monoclinic La₂Ir₂Si₂B (space group C2/m) by r²SCAN => unscreened Drude ħω_p 2.62 eV, lowest principal unscreened plasma frequency 1.74 eV, lowest plasmon frequency 14.99 eV, solar absorptivity of the opaque material 53 %, T_lum (film thickness 10 nm) 29 %, bandwidth of hyperbolic dispersion 0.00 eV
tetragonal NbRh₄Al₅ (space group P4/mmm) by r²SCAN => unscreened Drude ħω_p 4.03 eV, lowest principal unscreened plasma frequency 3.67 eV, lowest plasmon frequency 19.64 eV, negative of the ratio of the real to the imaginary part of the permittivity at 633 nm 0.13, solar absorptivity of the opaque material 44 %, T_lum (film thickness 10 nm) 30 %
MoZnGa2 (space group I4/mmm) by r²SCAN => unscreened Drude ħω_p 2.15 eV, lowest principal unscreened plasma frequency 2.03 eV, lowest plasmon frequency 16.56 eV, interband threshold energy Eib 0.40 eV, solar absorptivity of the opaque material 54 %, T_lum (film thickness 10 nm) 19 %
trigonal Ca₃Pd₂Zn₂As₄ (space group P3̄m1) by r²SCAN => unscreened Drude ħω_p 3.57 eV, lowest principal unscreened plasma frequency 0.63 eV, lowest plasmon frequency 1.52 eV, optical transparency window width ΔE above the plasmon 0.00 eV, solar absorptivity of the opaque material 60 %, T_lum (film thickness 10 nm) 43 %
orthorhombic LiBa₂Ag₄Al₅ (space group Amm2) by r²SCAN => unscreened Drude ħω_p 2.87 eV, lowest principal unscreened plasma frequency 2.75 eV, lowest plasmon frequency 10.44 eV, negative of the ratio of the real to the imaginary part of the permittivity at 633 nm 0.10, solar absorptivity of the opaque material 41 %, T_lum (film thickness 10 nm) 22 %
hexagonal YV₆Sn₄Ge₂ (space group P6/mmm) by r²SCAN => unscreened Drude ħω_p 2.34 eV, lowest plasmon frequency 17.08 eV, solar absorptivity of the opaque material 49 %, T_lum (film thickness 10 nm) 22 %, mean imaginary part of the interband dielectric function from 800 to 2500 nm 28
NbPdS2 (space group P63/mmc) by r²SCAN => unscreened Drude ħω_p 2.97 eV, lowest principal unscreened plasma frequency 2.19 eV, lowest plasmon frequency 20.34 eV, solar absorptivity of the opaque material 60 %, T_lum (film thickness 10 nm) 48 %, bandwidth of hyperbolic dispersion 0.00 eV
hexagonal CaYNi₈C₂ (space group P6/mmm) by r²SCAN => unscreened Drude ħω_p 3.10 eV, lowest principal unscreened plasma frequency 2.58 eV, lowest plasmon frequency 8.68 eV, negative of the ratio of the real to the imaginary part of the permittivity at 633 nm 0.09, solar absorptivity of the opaque material 41 %, T_lum (film thickness 10 nm) 23 %